reaction Rh(cod)(Cp)* + O* → Rh(cyclo[CH2CH2CHCHCH2CHCHCH])(Cp)* + OH* on Rh(111) precovered with 5.1 O per nm², 1.57 nm² cell, cod: 1,5-cyclooctadiene by harmonic transition-state theory on optB88-vdW//rev-vdW-DF2 (remark: the same calculation in rev-vdW-DF2 missed its lab check on clean surfaces' barriers; may be too fast, as any rise to the separated fragments isn't counted) -> log10 k_fwd (s⁻¹ per site, unit coverages) at 200 °C 0.6, log10 k_fwd (s⁻¹ per site, unit coverages) at 300 °C 2.7, log10 k_fwd (s⁻¹ per site, unit coverages) at 400 °C 4.2
reaction Ti(N(CH3)2)4* + H* → Ti(N(CH3)2)3* + HN(CH3)2* on Al-terminated γ-TiAl(110) by harmonic transition-state theory on RPBE//rev-vdW-DF2 (remark: a lower path, on which other bonds change too, may exist) -> log10 k_fwd (s⁻¹ per site, unit coverages) at 200 °C -3.2, log10 k_fwd (s⁻¹ per site, unit coverages) at 300 °C -0.3, log10 k_fwd (s⁻¹ per site, unit coverages) at 400 °C 1.8, common logarithm of the rate constant of the back reaction in s⁻¹ per site, at 300 °C and unit coverages -8.8
step in which adsorbed CH3C(C)CC(CH)CH2 and adsorbed O react to give adsorbed CH2C(C)CC(CH)CH2 and adsorbed OH on Ru(10-15) by harmonic transition-state theory on optB88-vdW//rev-vdW-DF2 (remark: the same calculation in rev-vdW-DF2 missed its lab check on barriers) -> log10 k_fwd (s⁻¹ per site, unit coverages) at 200 °C 0.5, log10 k_fwd (s⁻¹ per site, unit coverages) at 300 °C 2.5, log10 k_fwd (s⁻¹ per site, unit coverages) at 400 °C 3.9, common logarithm of the rate constant of the back reaction in s⁻¹ per site, at 300 °C and unit coverages 2.7
Ir(CH2CHCH2)* + H* → Ir* + CH3CHCH2* on Ir(211) by harmonic transition-state theory on rev-vdW-DF2 (remark: this method missed its lab check on barriers; only an estimate, as no saddle converged) -> log10 k_fwd (s⁻¹ per site, unit coverages) at 200 °C 2.6, log10 k_fwd (s⁻¹ per site, unit coverages) at 300 °C 4.4, log10 k_fwd (s⁻¹ per site, unit coverages) at 400 °C 5.6, common logarithm of the rate constant of the back reaction in s⁻¹ per site, at 300 °C and unit coverages 10.1
reaction hfac* → CF2C(O)CHC(CF3)O* + F* on Al-terminated θ-CuAl2(001), hfac: hexafluoroacetylacetonate by harmonic transition-state theory on r2SCAN+rVV10//rev-vdW-DF2 (remark: the same calculation in rev-vdW-DF2 missed its lab check on barriers; the surface itself rearranges) -> log10 of the forward rate coefficient in s⁻¹ at 200 °C 10.4, log10 of the forward rate coefficient in s⁻¹ at 300 °C 10.9, log10 of the forward rate coefficient in s⁻¹ at 400 °C 11.3
*NH3 → *NH2 + *H over W(110) by harmonic transition-state theory on optB88-vdW//rev-vdW-DF2 (remark: the same calculation in rev-vdW-DF2 missed its lab check on barriers) -> log10 of the forward rate coefficient in s⁻¹ at 200 °C 4.1, log10 of the forward rate coefficient in s⁻¹ at 300 °C 5.5, log10 of the forward rate coefficient in s⁻¹ at 400 °C 6.5, common logarithm of the rate constant of the back reaction in s⁻¹ per site, at 300 °C and unit coverages -1.9, log10 of the reactive sticking probability at 300 °C -0.3
carbon-depositing step CNH* → NH* + C* on mixed aluminum/cobalt-terminated CoAl(110) by harmonic transition-state theory on rev-vdW-DF2 (remark: this method missed its lab check on barriers) -> log10 of the forward rate coefficient in s⁻¹ at 200 °C 0.1, log10 of the forward rate coefficient in s⁻¹ at 300 °C 2.2, log10 of the forward rate coefficient in s⁻¹ at 400 °C 3.6, common logarithm of the rate constant of the back reaction in s⁻¹ per site, at 300 °C and unit coverages 1.2
reaction Mo((CH3)3CN)2(N(CH3)2)2* → Mo(CH3C(CH2)(CH3)N)((CH3)3CN)(N(CH3)2)2* + H* on Si-terminated hexagonal MoSi2(10-11) by harmonic transition-state theory on r2SCAN+rVV10//rev-vdW-DF2 (remark: the same calculation in rev-vdW-DF2 missed its lab check on barriers; a lower path, on which other bonds change too, may exist) -> log10 of the forward rate coefficient in s⁻¹ at 200 °C -1.7, log10 of the forward rate coefficient in s⁻¹ at 300 °C 0.8, log10 of the forward rate coefficient in s⁻¹ at 400 °C 2.6, common logarithm of the rate constant of the back reaction in s⁻¹ per site, at 300 °C and unit coverages -6.4, log10 of the reactive sticking probability at 300 °C -0.2